First-principles data

When gaseous S(O)H (name: hydridooxosulfur) is calculated with binary-encounter-Bethe (BEB) theory on G0W0 levels//ωB97X-D3(BJ) (remark: not checked against measurements), the electron energy at which the ionization cross section peaks is 80 eV. When gaseous NHCl2 (name: dichloroamine) is calculated with binary-encounter-Bethe (BEB) theory on G0W0 levels//ωB97X-D3(BJ) (remark: not checked against measurements), the electron energy at which the ionization cross section peaks is 73 eV. When gaseous PS2 (name: phosphorus disulfide) is calculated with binary-encounter-Bethe (BEB) theory on G0W0 levels//ωB97X-D3(BJ) (remark: not checked against measurements), the electron energy at which the ionization cross section peaks is 59 eV. When gaseous CF3OCHF2 (name: difluoromethyl trifluoromethyl ether) is calculated with binary-encounter-Bethe (BEB) theory on G0W0 levels//ωB97X-D3(BJ) (remark: not checked against measurements), the electron energy at which the ionization cross section peaks is 118 eV. When gaseous SnCl3(dmae) (name: trichloro(2-dimethylaminoethoxo)tin) is calculated with binary-encounter-Bethe (BEB) theory on G0W0 levels//ωB97X-D3(BJ) (remark: not checked against measurements), the electron energy at which the ionization cross section peaks is 72 eV. We ran binary-encounter-Bethe (BEB) theory on G0W0 levels//ωB97X-D3(BJ) on gaseous GeEt2Cl2 (name: dichlorodiethylgermane) (remark: not checked against measurements) and found that its electron energy at which the ionization cross section peaks is 69 eV. When gaseous InMe3 (name: trimethylindium (TMIn)) is calculated with binary-encounter-Bethe (BEB) theory on G0W0 levels//ωB97X-D3(BJ) (remark: not checked against measurements), the electron energy at which the ionization cross section peaks is 72 eV. We ran binary-encounter-Bethe (BEB) theory on G0W0 levels//ωB97X-D3(BJ) on gaseous C2H3Cl (name: chloroethylene) (remark: not checked against measurements) and found that its electron energy at which the ionization cross section peaks is 71 eV. When gaseous PMe2(tBu) (name: (tert-butyl)dimethylphosphine) is calculated with binary-encounter-Bethe (BEB) theory on G0W0 levels//ωB97X-D3(BJ) (remark: not checked against measurements), the electron energy at which the ionization cross section peaks is 69 eV. We ran binary-encounter-Bethe (BEB) theory on G0W0 levels//ωB97X-D3(BJ) on gaseous SeOBr2 (name: dibromooxoselenium) (remark: not checked against measurements) and found that its electron energy at which the ionization cross section peaks is 68 eV. When gaseous SeCl(NMe2) (name: chloro(dimethylamido)selenium) is calculated with binary-encounter-Bethe (BEB) theory on G0W0 levels//ωB97X-D3(BJ) (remark: not checked against measurements), the electron energy at which the ionization cross section peaks is 68 eV. We ran binary-encounter-Bethe (BEB) theory on G0W0 levels//ωB97X-D3(BJ) on gaseous ZnMe(hfac) (name: (hexafluoroacetylacetonato)(methyl)zinc) (remark: not checked against measurements) and found that its electron energy at which the ionization cross section peaks is 106 eV. We ran binary-encounter-Bethe (BEB) theory on G0W0 levels//ωB97X-D3(BJ) on gaseous SiH2MeCl (name: chloro(methyl)silane) (remark: not checked against measurements) and found that its electron energy at which the ionization cross section peaks is 67 eV. We ran binary-encounter-Bethe (BEB) theory on G0W0 levels//ωB97X-D3(BJ) on gaseous [ZnBr2]2 (name: zinc dibromide dimer) (remark: not checked against measurements) and found that its electron energy at which the ionization cross section peaks is 70 eV.